1. NbB$_2$ in P6/mmm, F bound to the Nb vacancy, F in a 1B shell, host B pushed off the lattice, vacancy formation included, source HF, product H$_2$, removed Nb as the pure element: r2SCAN+rVV10 on rescaled r2SCAN geometries (remark: not checked against measurements; the real crystal is probably full of vacancies, unlike this ideal one) solution energy E$_{sol}$ excluding zero-point energy 4.07 eV, energy of solution corrected for zero-point vibrations using r2SCAN frequencies 4.05 eV
2. Al/Ru-terminated RuAl(110) with an adlayer of O atoms, cell cross-section 1.01 nm^2: rev-vdW-DF2 (remark: the surface itself rearranges) φ (coverage 9.9 nm⁻²) 5.91 eV, mean net charge per adsorbate from Bader analysis, coverage 9.9 per nm² -1.43 e, φ (coverage 11.8 nm⁻²) 6.07 eV, mean net charge per adsorbate from Bader analysis, coverage 11.8 per nm² -1.39 e
3. β-Ga$_2$O$_3$, Ca-Sn pair (Ca$_{\mathrm{Ga}}$–Sn$_{\mathrm{Ga}}$), charge +1, spin 1/2, on the Ga site with 6 O at a mean 2.00 Å and the Ga site with 6 O at a mean 2.00 Å, about C1 symmetry, nucleus: Ca with 6 O at 2.12 to 2.32 Å, part of the defect, 2.3 Å from the atom with the most spin: PBEsol on HSE06 geometries quadrupole coupling constant e²qQ/h of ⁴³Ca -3.47 MHz, integrated spin magnetization in the atom's Voronoi volume -0.002 electrons
4. clean W(110), ordered monolayer of the thiol C6HF5S (R-SH → RS* + ½ H2, R = pentafluorophenyl), areal density 3.54 nm⁻², 2-molecule supercell: rev-vdW-DF2 (remark: this kind of calculation missed its lab check; a packing with broken molecules is lower, so the layer may not last) adlayer thickness from the outermost atom of the uncoated surface to that of the adsorbates, disregarding hydrogen 7.3 Å
5. monoclinic HfO$_2$ in P2$_1$/c, Ta-H pair (Ta$_{\mathrm{Hf}}$–H$_{\mathrm{i}}$), M$_{tot}$ = 1 μ_B at q = +1, M$_{tot}$ = 0 μ_B at q = 0, metastable state at q = +1: HISS (remark: one charge is never the lowest (negative U); a lower electronic state was found; such values missed their lab check) vertical optical transition energy for electron ionization at q = 0 5.45 eV
6. Si(100)-(2×1), with one Br on each dimer atom, one impact of a neutral 5 eV Cl atom, incident along the normal, on a line that passes 0.93 Å from Br 2.1 Å above the top and 0.70 Å from Si at the top, slab at 0 K: r2SCAN molecular dynamics (remark: not checked against measurements; one trajectory, not a mean) N$_{broken}$ (slab bonds, final) 0.00
7. the reaction MoOF4* → MoOF3* + F* on Mo(110) precovered with 7.1 CH3 per nm², 1.12 nm² cell: optB88-vdW//rev-vdW-DF2 (remark: the same calculation in rev-vdW-DF2 missed its lab check on clean surfaces' barriers; the barrier may be too high, as the path starts above the reactants' lowest state; the layer rearranges into a higher form than its reference, and a lower one may exist; any barrier to entering the layer is left out) E$_{TS}$ relative to the gas-phase reactant -1.51 eV
8. GeSe$_2$ (amorphous), one N2 molecule: r2SCAN+rVV10 (remark: not checked against measurements; a learned potential made the glass; in some cells counted from a lower form of the glass, or the top is approximate, as no saddle converged) 5-cell median of the bottleneck energy on the easiest diffusion path through the glass, relative to the most stable site 0.82 eV, ZPE-corrected E$_a$ for diffusion (energy maximum on the lowest-barrier route through the amorphous solid, relative to the deepest site, median of 5 cells) 0.82 eV
9. gas-phase complex formed between ReF$_6$ and HN(CH$_3$)$_2$ before protolysis releases HF and leaves Re(N(CH$_3$)$_2$)F$_5$, in the doublet electronic state: ωB97X-D3(BJ) H–F separation for the bond created by the reaction 1.97 Å, H-F MBO (bond formed on reaction) 0.00
10. β-Si$_3$N$_4$, C-vacancy pair (C$_{\mathrm{N}}$–Vac$_{\mathrm{N}}$), first N site 3-coordinate by Si, mean 1.73 Å, second N site 3-coordinate by Si, mean 1.74 Å, spin-only moments 1 μB (charge -1) and 0 μB (charge -2), charge -2 in a higher-lying local minimum: DD-r2SCAN (remark: the pair isn't bound at some charges; such values missed their lab check) emission FWHM at 0 K for electron capture in charge state -1 0.53 eV, emission FWHM at 0 K for hole capture in charge state -2 0.57 eV
11. (2×2) phase of fcc-site O on Ir(111) at 1/4 ML coverage, surface Ir atom (bonded to 9 Ir, and to Br of the adsorbate; 1.2 Å below the adsorbate-free surface's top heavy atom; one of 5 alike) beside reacted TiBr4 (split into Br3Ti (on Ir and O) and Br (on Ir)), adsorbed at a surface density of 0.98 × 10¹⁴ per cm²: r2SCAN on r2SCAN+rVV10 geometries (remark: other products may be lower) ground-state q$_{Bader}$(Ir) 0.04 e, Bader charge on Ir in the core-hole state, including the charge of the hole -0.13 e, difference between the highest and lowest initial-state Ir 4f7/2 shifts of like atoms 0.19 eV
12. α-cristobalite SiO$_2$(101) surface with 4.9 single silanol groups per nm², band of the bend of OH bonded to Si (mixed with the Si-O stretch of OH bonded to Si; the 3rd highest in wavenumber of 3 such; 2 modes per cell) at the reacting site before the step Sn-O-H* + HfCl4 → Sn-O-HfCl3* + HCl (earlier: SnCl4 binds at O-H and loses Cl as HCl, then H2O replaces the grafted group's Cl with OH, releasing HCl (three times)), supercell cross-section 1.6 nm²: r2SCAN+rVV10 (remark: such values missed their lab check in r2SCAN+rVV10) harmonic vibrational frequency of the band's lowest mode 873 cm^-1, maximum harmonic wavenumber among the band's modes 900 cm^-1, harmonic IR band position for out-of-plane polarization 898 cm^-1, harmonic frequency ω as probed by a surface-parallel IR field 878 cm^-1
13. perovskite-type LaLuO$_3$, coherent (110) layer, biaxial misfit strain u$_m$ = +2%, single Pnma domain, pseudo-cubic axes ordered a ≤ b, strain-clamped response at 0 K: PBEsol (remark: not checked against measurements) average static permittivity ⟨ε$_s$⟩ 30.9, out-of-plane static κ 29.6, static dielectric constant ε$_0$ in the a direction 28.1, b-axis static k value 28.1, static dielectric constant along c 36.4
14. polar Pca2_1 HfO$_2$(001) slab between the (110) faces of two molybdenum electrodes shorted together, 8 cation planes thick, bcc Mo strained to fit the film, abrupt single-domain model, polarization counted from cubic fluorite, with 1/2 O removed for each outermost cation at its top interface, polarized toward the top interface: PBEsol on r2SCAN+rVV10 geometries (remark: not checked against measurements; includes any change in the interface's reconstruction) uncorrected energy cost of removing oxygen from the stoichiometric interface, with O$_2$ at 0 K as reference 4.64 eV per O removed
15. 3C-SiC, Al-vacancy pair (Al$_{\mathrm{Si}}$–Vac$_{\mathrm{C}}$), 3C polytype, charge 0, spin 1/2, about Cs symmetry, nucleus: Si with 4 C at 1.87 to 1.89 Å, 3.02 Å from the atom with the most spin, mean of 2 alike: HSE06 (remark: the isotropic part lacks core polarization) ²⁹Si Fermi contact term -23.9 MHz, anisotropic ²⁹Si hyperfine constant b (A∥ = a + 2b) -2.29 MHz
16. stepped Nb(110) surface with a single Pd adatom at a close-packed step: transition-state theory on r2SCAN+rVV10 with PBEsol's prefactor (remark: this method missed its lab check on barriers; the program warned about an electronic state; the slab's magnetism may be an artefact; the prefactor is assumed, and may be tenfold off) step-edge exchange rate per path for adatom descent at 25 °C 0.19 s⁻¹, step-edge exchange rate per path for adatom descent at 100 °C 73 s⁻¹, step-edge exchange rate per path for adatom descent at 250 °C 66000 s⁻¹, step-edge exchange rate per path for adatom descent at 400 °C 2.9e+06 s⁻¹
17. Ta$_3$N$_5$ (amorphous), one triplet O2 molecule, at rest in the lowest-energy site of one cell, centered 2.7 Å from the nearest atom of the pristine glass, shortest contact O–N 2.73 Å: r2SCAN+rVV10 (remark: a learned potential made the glass; the search can miss sites where the gas takes an electron or reacts; for the intact gas, which may also react with the glass) highest harmonic frequency of the guest (host atoms fixed) 1500 cm^-1, 2nd highest harmonic vibrational wavenumber of the guest in the rigid glass 220 cm^-1, 3rd highest harmonic eigenfrequency of the guest with the glass immobilised 160 cm^-1, ω$_{harm}$ of the guest (4th highest mode, fixed host) 140 cm^-1, ω$_{harm}$ of the guest (5th highest mode, fixed host) 120 cm^-1, ω$_{harm}$ of the guest (6th highest mode, fixed host) 90 cm^-1
18. GeS$_2$ (amorphous), one triplet O2 molecule, at the minimum-energy site of one simulation cell, centre 3.74 Å from the closest atom of the guest-free glass, closest contact O···S = 3.37 Å: r2SCAN+rVV10 (remark: not checked against measurements; a learned potential made the glass; the search can miss sites where the gas takes an electron or reacts) solution energy (relative to the free gas, negative if bound) -0.26 eV, ZPE term in the dissolution energy 0.01 eV
19. S at the coincidence interface of Ru(0001) with N-terminated WC-type TaN(0001), one solute atom per 1.01 nm², matched at 16:13 surface cells, rotated by 13.9°, TaN strained by 2.2% and 2.2%: PBEsol (remark: not checked against measurements; an idealized interface, with no sites tried inside the TaN) minimum segregation energy over all sites, relative to a substitutional site in bulk Ru (negative if bound) -1.89 eV
20. wurtzite GaN, B-Mn pair (B$_{\mathrm{Ga}}$–Mn$_{\mathrm{Ga}}$), C1-symmetric defect with net charge -1: PBEsol at r2SCAN's lattice minimum B-N bond distance at the defect site 1.592 Å
21. freestanding (101)-oriented tetragonal ZrO$_2$ (P42/nmc) thin film with a thickness of 6 cation layers, orientation given for a 3.6 × 3.6 × 5.2 Å bulk cell, uncapped, gallium doping in the outermost cation plane, 2 Ga in place of Zr with 1 oxygen vacancy per 45 Å² cell: r2SCAN on r2SCAN+rVV10 geometries (remark: the same calculation in r2SCAN+rVV10 missed its lab check; the doped film is only metastable with the dopants in the middle) Ga segregation energy relative to the film center, negative when favorable -0.640 eV per Ga
22. single Au atom adsorbed at the B step edge (triangular microfacet) of Zr(0001): transition-state theory on r2SCAN+rVV10 with PBEsol's prefactor (remark: this method missed its lab check on barriers; the slab's magnetism may be an artefact; only a scale, as the barrier is under 3 kT) on-terrace surface-diffusion hopping rate per path at 400 °C 1.1e+11 s⁻¹
23. the reaction CH4* → CH3* + H* on Co/Si-terminated CoSi(100) precovered with 6.8 CH3 per nm², 1.17 nm² cell: r2SCAN+rVV10//rev-vdW-DF2 (remark: not checked against measurements; the layer rearranges into a higher form than its reference, and a lower one may exist; the slab's lower magnetic state isn't used) Δ$_r$E for separately adsorbed species 0.87 eV
24. aqueous cleavage of the Si-Si bond of SiH(OSiH3)(SiH3)-SiH3 (a cluster model of silicon's native oxide) by water (helped by H3PO4), associative pathway, 3 additional explicit waters, etchant concentration 1 mol/L: ωB97M-V/SMD//B3LYP-D4 (remark: this method missed its lab check) Gibbs free energy of the reactant complex relative to the separated reactants at 25 °C 26.3 kJ mol⁻¹, relative Gibbs energy of TS1 (Si-O bond forming and H transfer, 25 °C, separated reactants taken as zero) 117.0 kJ mol⁻¹, relative free energy ΔG of the adduct IM1 at 25 °C (separated reactants taken as zero) 102.7 kJ mol⁻¹, free energy of the second transition state (Si–Si bond breaking) with respect to the isolated reactants at 25 °C 122.6 kJ mol⁻¹, ΔG of the second intermediate vs. separated reactants (bond broken, new group bound to the center, 25 °C) 91.0 kJ mol⁻¹, free energy of the product complex with respect to the isolated reactants at 25 °C -77.3 kJ mol⁻¹